GGA-PBEsol gives neutral interstitial Al in trigonal ordered Ga0.75Al0.25N (P3m1) (32-atom cell) a largest shift of a host atom of 1.471 Å. GGA-PBE gives Pt2Mo-type VNi2 (001) (15.0 Å film) (remark: doubtful: it includes the strain energy of another functional's geometry) a surface energy of 2.67 J/m². PET-OMat-S (machine-learned potential) predicts that Nb substituting for Zr in ZrP2 (Pnma) (1 in 8) has a substitution energy of 1.38 eV. GGA-PBEsol predicts that a neutral vacancy on the Zn sublattice in zinc aluminate spinel (28-atom cell) has a mean outward shift of the defect site's first shell of neighbours of 0.089 Å and a largest shift of a host atom of 0.092 Å. GGA-PBEsol gives a (110)-oriented slab of NaI (sodium iodide) (about 11 Å thick) an ionization energy of 5.56 eV. r2SCAN meta-GGA gives hexagonal LuScOs4 (P63mc) a formation energy of -0.44 eV per atom. GGA-PBE predicts that Ag on the Mg site in hexagonal ordered CsMgBr1.5I1.5 (P-6m2) (1 in 6) has a net spin moment of the cell of 1 μB and a largest spin moment on one atom of 0.184 μB. BLYP gives tetragonal scheelite BVO (I41/a) (remark: doubtful: it includes the strain energy of another functional's geometry) a formation energy of -2.03 eV per atom.